First-principles data

Formula	Symmetry	Method	Remark	Result
MoSi2-type PdTi2	I4/mmm	optB86b-vdW	-	softest optical mode frequency at q = 0 (negative if unstable) 155.6 cm-1
Ga3AlSbAs3	Pm	r2SCAN meta-GGA	without LO-TO splitting	top zone-centre optical mode 339 cm-1
triclinic ordered InAl0.5Ga0.5BAs3	P1	GGA-PBEsol	-	softest optical mode frequency at q = 0 (negative if unstable) 56.23 cm-1
tetragonal Al4NiSi	P4/mmm	r²SCAN+rVV10	-	mean atomic volume 16.1 A^3/atom
rhombohedral H6LuRh	R-3m	HSE06 hybrid DFT	doubtful: it includes the strain energy of another functional's geometry	ΔEf -0.45 eV per atom
tetragonal ordered Mg0.2Zn0.8O	I4/mmm	OFR2	doubtful: it includes the strain energy of another functional's geometry	ΔEf -1.67 eV per atom
tetragonal IrNi4PtRu2Si4	I4mm	vdW-DF-C09	-	density of electronic states g(E) within roughly 0.4 eV on either side of the Fermi level 0.846 states/eV per atom; maximum site-projected spin moment 0.000 Bohr magnetons
monoclinic BaBi2O4S2	C2	HSE06 hybrid DFT	-	calculated electronic band gap 2.02 eV